First-principles data

| Compound | Case | Functional | Remark | Result |
|---|---|---|---|---|
| W at the (11-21)[1-100] symmetric tilt grain boundary in hcp Ru | substituting for Ru on the boundary plane, one solute atom per 0.84 nm² | r2SCAN | this method missed its lab check | dopant or impurity segregation energy, bulk Ru substitutional site as zero (negative if trapped) -0.13 eV |
| Zn at the Ru(0001)/β-Si3N4(0001) coincidence interface | 1 solute per 1.58 nm², 25:3 surface unit cell match, twist angle 30°, Si3N4 strain 2.6% and 2.6% | PBEsol | not checked against measurements; an idealized interface, with no sites tried inside the Si3N4 | E_seg at the most favorable segregation site, relative to a substitutional site in bulk Ru (negative if bound) -1.22 eV |
| Cu at the Ru(0001)/TiN(111) coincidence interface with Ti-terminated TiN | 1 solute per 1.01 nm², 16:13 surface unit cell match, twist angle 13.9°, TiN strain 0.3% and 0.3% | PBEsol | not checked against measurements; an idealized interface, with no sites tried inside the TiN | E_seg at the most favorable segregation site, relative to a substitutional site in bulk Ru (negative if bound) -0.67 eV |
| Ta at the coincidence interface of Ru(0001) with bcc Ta(110) | one impurity atom per 0.76 nm², near-coincidence match of 6:5 surface cells, in-plane rotation 19.5°, misfit accommodated by straining the tantalum 0.2% and -1.8% | RPBE | not checked against measurements; an idealized interface, with no sites tried inside the Ta | E_seg at the most favorable segregation site, relative to a substitutional site in bulk Ru (negative if bound) -0.15 eV |
| interfacial Cu in the Ru(0001)/Ti(0001) coincidence cell | one impurity atom per 1.01 nm², near-coincidence match of 16:13 surface cells, in-plane rotation 13.9°, misfit accommodated by straining the titanium 2.2% and 2.2% | PBEsol | not checked against measurements; an idealized interface, with no sites tried inside the Ti | E_seg at the most favorable segregation site, relative to a substitutional site in bulk Ru (negative if bound) -0.62 eV |
| Co-segregated Ru(0001)/wz-AlN(000-1) coincidence interface, N-terminated | solute replacing the most open Ru atom, one per 0.76 nm², 4:3 surface-cell coincidence, 30° rotation, strain on AlN 0.5% and 0.5% | r2SCAN | not checked against measurements; an idealized interface, with no sites tried inside the AlN | dopant or impurity segregation energy, bulk Ru substitutional site as zero (negative if trapped) -0.41 eV |
| W-segregated Ru(0001)/TaN(0001) coincidence interface, with TaN in the WC prototype and N-terminated | Ru replaced by a solute atom 1.0 Å from the interface, coverage one solute per 1.01 nm², 16 and 13 surface cells matched, relative rotation 13.9°, TaN strained 2.2% and 2.2% | r2SCAN | not checked against measurements; an idealized interface, with no sites tried inside the TaN | dopant or impurity segregation energy, bulk Ru substitutional site as zero (negative if trapped) -0.30 eV |
| Ti-segregated Ru(0001)/3C-SiC(111) coincidence interface, Si-terminated | substitution at the most compressed Ru site, coverage one solute per 0.76 nm², 4 and 3 surface cells matched, relative rotation 30°, SiC strained 1.4% and 1.4% | r2SCAN | not checked against measurements; an idealized interface, with no sites tried inside the SiC | dopant or impurity segregation energy, bulk Ru substitutional site as zero (negative if trapped) -0.01 eV |